Simulation summary

Formula & Space group & Method & Remark & net magnetic moment μ [Bohr magnetons per atom] \\
\hline
V$_3$Mo$_2$B$_6$ & Cmmm & DFT-r2SCAN & - & 0.00 \\
Pb$_3$Fe$_{10}$SnO$_{20}$ & C2/m & r2SCAN+U & - & 0.00 \\
Bi$_2$Te$_2$S & R$\bar{3}$m & HSE06+D3 & - & 0.00 \\
Rb2TaNiSe4 & Fddd & r2SCANh & the magnetic order is undecided & 0.12 \\
Er$_2$Rh$_3$Ge & R$\bar{3}$m & DFT-r2SCAN & 4f moments left out & 0.00 \\
InTe2 & Cmcm & r2SCAN+rVV10 & - & 0.00 \\
Tc$_2$FeSi & Pmn2$_1$ & DFT-r2SCAN & the magnetic order is undecided & 0.00 \\
Sc$_4$RhCu$_3$ & Pmmm & DFT-r2SCAN & - & 0.00 \\
PbZrO$_4$ & I4$_1$/a & DFT-r2SCAN & - & 0.00 \\
MnIr$_2$ & I4/mmm & DFT-r2SCAN & - & 0.00 \\
FeCoSn$_4$ & I422 & DFT-r2SCAN & - & 0.00 \\
Cd(VO)$_2$(PO$_4$)$_2$ & P2$_1$/c & r2SCAN+U & the magnetic order is undecided & 0.13 \\
potassium tetraiodozincate (K$_2$ZnI$_4$) & P2$_1$/m & r2SCAN+rVV10 & - & 0.00 \\
Cs$_8$Cu$_{16}$PtV$_7$Se$_{32}$ & P1 & r2SCAN+rVV10 & the magnetic order is undecided & 0.02 \\
RbP$_3$O$_8$ & P$\bar{3}$ & DFT-r2SCAN & - & 0.00 \\
Ca$_7$CdTi$_8$Te$_8$O$_{48}$ & P312 & r2SCANh & - & 0.00 \\